First-principles data

We ran HSE06 (relaxed in HSE06) on O vacancy in low-density a-InGaZnO4 (density 5.24 g/cm³) (realization no. 4 of the 168-atom cell) (remark: a learned potential made the glass; not checked against measurements; the RPA puts such levels lower in energy) and found that its transition level below conduction band (+2/0, between each charge's most stable site) is -0.12 eV.